DFT results

crystal  symmetry  method  result
rubidium silver telluride RbAg₃Te₂  C2/m, no. 12  hybrid DFT (HSE06)  computed band gap 0.96 eV
intermetallic TaAl  Cmmm, no. 65  DFT (r2SCAN)  mean atomic volume 16.6 Å3/atom